When a neutral Pd vacancy in PdNiSi4 [R-3m] (24-atom cell) is calculated with PBEsol, the average outward breathing displacement of the defect's nearest neighbours is -0.142 Å and the displacement d_max of the most displaced host atom is 0.267 Å.

When a neutral Cu vacancy (next to 3 S) in Cu2FeSSe2 [P3m1] (36-atom cell) is calculated with PBEsol, the average outward breathing displacement of the defect's nearest neighbours is -0.045 Å and the displacement d_max of the most displaced host atom is 0.176 Å.